{"compound": "tetragonal Ni₅FeV₄", "space_group": "P4/mmm", "method": "r2SCAN meta-GGA", "first-neighbor distance r(Fe–Fe) [Å]": 2.50, "first-neighbor distance r(Ni–Ni) [Å]": 2.50, "first-neighbor distance r(V–V) [Å]": 2.50}
{"compound": "tetragonal AmCs₂O₄", "space_group": "I4/mmm", "method": "r2SCAN meta-GGA", "NN Am–O separation [Å]": 1.87, "NN Cs–O separation [Å]": 3.13}
{"compound": "LaPdAl2Ge", "space_group": "I4mm", "method": "r2SCAN meta-GGA", "NN Pd–Al separation [Å]": 2.46, "NN Pd–Ge separation [Å]": 2.52, "NN La–Ge separation [Å]": 3.15}
{"compound": "monoclinic RuNiCr", "space_group": "P2₁/m", "method": "r2SCAN meta-GGA", "first-neighbor distance r(Ni–Ni) [Å]": 2.48, "NN Cr–Ru separation [Å]": 2.50}
{"compound": "rhombohedral WLaN₃", "space_group": "R3m", "method": "r2SCAN meta-GGA", "NN W–N separation [Å]": 1.87, "NN La–N separation [Å]": 2.59}
{"compound": "orthorhombic IrCo₂W", "space_group": "Ama2", "method": "r2SCAN meta-GGA", "NN W–Co separation [Å]": 2.54, "NN Co–Ir separation [Å]": 2.56, "NN W–Ir separation [Å]": 2.56}
{"compound": "triclinic C₁₄H₁₄B₂N₂O₁₂Pt", "space_group": "P1̄", "method": "r2SCAN+rVV10", "NN H–O separation [Å]": 0.97, "NN N–H separation [Å]": 1.05, "NN H–C separation [Å]": 1.08, "NN C–O separation [Å]": 1.22, "NN B–O separation [Å]": 1.35, "first-neighbor distance r(C–C) [Å]": 1.38}
{"compound": "monoclinic Al₇Ga₄Sr₃", "space_group": "C2/m", "method": "r2SCAN meta-GGA", "NN Ga–Al separation [Å]": 2.61, "NN Sr–Ga separation [Å]": 3.19}
{"compound": "triclinic GaAuTe₃", "space_group": "P1̄", "method": "r2SCAN+rVV10", "NN Ga–Te separation [Å]": 2.59, "NN Au–Te separation [Å]": 2.68}
{"compound": "cubic Pd₃SrSe₄", "space_group": "Pm3̄n", "method": "r2SCAN meta-GGA", "NN Pd–Se separation [Å]": 2.50, "NN Sr–Se separation [Å]": 3.06}
{"compound": "RbCaI3", "space_group": "Cmcm", "method": "r2SCAN+rVV10", "NN Ca–I separation [Å]": 3.09, "NN Rb–I separation [Å]": 3.63}
{"compound": "monoclinic FrTaAs₂O₈", "space_group": "C2/m", "method": "r2SCAN meta-GGA", "NN As–O separation [Å]": 1.63, "NN Ta–O separation [Å]": 1.95, "NN Fr–O separation [Å]": 3.20}
{"compound": "monoclinic PtPd₄Ni", "space_group": "C2/m", "method": "r2SCAN meta-GGA", "NN Ni–Pd separation [Å]": 2.65, "NN Pd–Pt separation [Å]": 2.71}
{"compound": "orthorhombic SnY₄Se₂S", "space_group": "Imma", "method": "r2SCAN+rVV10", "NN Y–S separation [Å]": 2.84, "NN Y–Se separation [Å]": 2.88, "NN Y–Sn separation [Å]": 2.94}
{"compound": "triclinic C₈H₁₂Cd₂O₁₁", "space_group": "P1̄", "method": "r2SCAN+rVV10", "NN H–O separation [Å]": 0.97, "NN H–C separation [Å]": 1.09, "NN C–O separation [Å]": 1.25, "NN Cd–O separation [Å]": 2.20}
{"compound": "CsAg2LaBr6", "space_group": "C2/m", "method": "r2SCAN+rVV10", "NN Ag–Br separation [Å]": 2.60, "NN La–Br separation [Å]": 2.95, "NN Cs–Br separation [Å]": 3.56}
{"compound": "orthorhombic Al₄Zn₄La₃", "space_group": "Immm", "method": "r2SCAN meta-GGA", "NN Zn–Al separation [Å]": 2.55, "NN La–Zn separation [Å]": 3.24}
{"compound": "orthorhombic VLi₂TeO₆", "space_group": "Pnn2", "method": "r2SCAN meta-GGA", "NN V–O separation [Å]": 1.91, "NN Te–O separation [Å]": 1.92, "NN Li–O separation [Å]": 1.93}
{"compound": "monoclinic C₈H₁₀N₆O₂", "space_group": "P2₁/c", "method": "r2SCAN+rVV10", "NN C–H separation [Å]": 1.08, "first-neighbor distance r(N–N) [Å]": 1.13, "NN C–O separation [Å]": 1.24, "NN C–N separation [Å]": 1.30}
{"compound": "triclinic C₁₀H₁₀O₄S₂", "space_group": "P1̄", "method": "r2SCAN+rVV10", "NN H–O separation [Å]": 1.01, "NN C–H separation [Å]": 1.08, "NN C–O separation [Å]": 1.23, "first-neighbor distance r(C–C) [Å]": 1.39, "NN C–S separation [Å]": 1.76}
{"compound": "TlNpSnBr6", "space_group": "P-31c", "method": "r2SCAN+rVV10", "NN Np–Br separation [Å]": 2.90, "NN Sn–Br separation [Å]": 2.97, "NN Tl–Br separation [Å]": 3.27}
{"compound": "rhombohedral Sn₅Nb₆La", "space_group": "R3̄m", "method": "r2SCAN meta-GGA", "first-neighbor distance r(Nb–Nb) [Å]": 2.81, "NN Nb–Sn separation [Å]": 2.90, "first-neighbor distance r(Sn–Sn) [Å]": 3.02, "NN La–Sn separation [Å]": 3.07}
{"compound": "CaLaCo", "space_group": "Cmcm", "method": "r2SCAN meta-GGA", "first-neighbor distance r(Co–Co) [Å]": 2.26, "NN La–Co separation [Å]": 2.98, "first-neighbor distance r(Ca–Ca) [Å]": 3.89}
{"compound": "tetragonal AlZn₄Au₃Sr₂", "space_group": "P4̄m2", "method": "r2SCAN meta-GGA", "NN Au–Zn separation [Å]": 2.61, "NN Zn–Al separation [Å]": 2.62, "NN Sr–Au separation [Å]": 3.31}